According to PBEsol, tetragonal Hf₀.₅Zr₀.₅O₂:Si (P42/nmc, Si at 6.25% of cations) (εxx = εyy = -1% referred to the polar phase's (001) plane, this phase's own lowest-energy orientation, one SQS realization, Hf₁₅Zr₁₅Si₂O₆₄) (remark: the same calculation in r2SCAN+rVV10 missed its lab check; the monoclinic phase is strongly distorted; the tetragonal cell is distorted, and is tetragonal only on average) has a relative energy ΔE (vs. monoclinic film) of 7.5 meV per formula unit.